formula, space group, case, theory, result, measured
tetragonal Pd2PtAu, P4/mmm, in the unit cell of Pd2CoAu, WC, DOS near EF (about ±0.2 eV) 1.419 states/eV per atom; ⟨vF⟩ 3.030 10⁵ m/s, -
BaPdO3, C2/m, -, r²SCAN, volume per atom 14.9 Å³/atom, -
trigonal SnZnTe2, P3m1, -, rVV10, compression modulus 25 GPa, -
MoTlOCl4, C2, +1.5% biaxial strain in the (100) plane, rVV10, wavenumber of the lowest-lying optical phonon at the Brillouin zone centre (negative if imaginary) 28.51 cm⁻¹, -
theta-aluminum oxide, -, "+2% equibiaxial strain in (001), other strain components zero", GGA-PBEsol, "wavenumber of the lowest-lying optical phonon at the Brillouin zone centre (negative if imaginary) 188.2 cm⁻¹; orientationally averaged electronic relative permittivity εr,∞ 3.228; zero-frequency electronic refractive index (directional average) 1.797", "unstrained Al2O3 (phase not stated): electronic permittivity 3.13, refractive index 1.768 (wavelength and polarisation not clearly stated)"
tetragonal LaZn4Ag2, I4/mmm, -, r²SCAN, phonon resistivity ρph perpendicular to c at T = 300 K 24.48 μΩ-cm; phonon contribution to the c-axis resistivity at 300 K 16.33 μΩ-cm; electron-phonon coupling parameter 0.428; electron mean free path λ (300 K) 8.169 nm, -
Ti2Pt2NiCuAl2, P-4m2, -, r²SCAN, volume per atom 14.1 Å³/atom, -
tetragonal SnSi6C, P-42m, -, GGA-PBEsol, wavenumber of the lowest-lying optical phonon at the Brillouin zone centre (negative if imaginary) 62.18 cm⁻¹, -